1. tetragonal Mn2PtGa: PBE largest atomic moment 3.29 μB, magnetisation 0.18 T, size of the spin polarisation at Fermi level 11 %, lead of parallel spins over the best other order -264 meV per magnetic atom
2. MoTeS (P21/m): r2SCAN+D4 formation energy -0.64 eV per atom